Crystal  Case  Functional  Lithium–fluorine distance [Å]
gaseous LiF⁺  doublet, cation of: lithium fluoride  ωB97X-D3(BJ)  2.072